Simulation summary

formula  case  method  remark  result
gaseous Si(OEt)4  name: tetraethoxysilane (TEOS)  binary-encounter-Bethe (BEB) theory on G0W0 levels//ωB97X-D3(BJ)  this method missed its lab check  peak total electron-impact ionization cross section 33.1 Å²
gaseous WO2(NEt2)2  name: bis(diethylamido)dioxotungsten  binary-encounter-Bethe (BEB) theory on G0W0 levels//ωB97X-D3(BJ)  not checked against measurements  peak total electron-impact ionization cross section 36.0 Å²; electron energy at the peak of the ionization cross section 77 eV
gaseous SnF(OH)  name: fluoro(hydroxo)tin  binary-encounter-Bethe (BEB) theory on G0W0 levels//ωB97X-D3(BJ)  this method missed its lab check  peak total electron-impact ionization cross section 6.94 Å²
gaseous AsMe2(NHtBu)  name: (tert-butylamino)dimethylarsine  binary-encounter-Bethe (BEB) theory on G0W0 levels//ωB97X-D3(BJ)  this method missed its lab check  peak total electron-impact ionization cross section 25.3 Å²